{"formula": "Bi2MoO6", "sg": "Pca21", "case": "temperature: 300", "xc": "r²SCAN+U", "κ_L along c at 300 K (r2SCAN+U, phonon BTE) [W m⁻¹ K⁻¹]": 1.97}
{"formula": "PtTiO4", "sg": "I41md", "case": "temperature: 300", "xc": "r²SCAN+U", "κ_L along c at 300 K (r2SCAN+U, phonon BTE) [W m⁻¹ K⁻¹]": 21.17}